Calculated properties

According to LAK on r²SCAN+rVV10 geometries, As-doped 2H-MoTe2 (P63/mmc) with 1.56% of Te sites substituted (4.1×10²⁰ cm⁻³) (bulk layered crystal, periodic array of neutral dopants, at the undoped r2SCAN+rVV10 lattice, no spin-orbit coupling) (remark: not checked against measurements) has a shift of the valence band edge on doping (aligned at the host's cores) of 0.086 eV, a spectral weight kept by the valence band edge of 81 %, a share of the valence band edge on As of 3.5 %, a spin splitting of the valence band edge (minority minus majority) of 0.113 eV, a shift of the conduction band edge on doping (aligned at the host's cores) of 0.022 eV and a spectral weight kept by the conduction band edge of 98 %.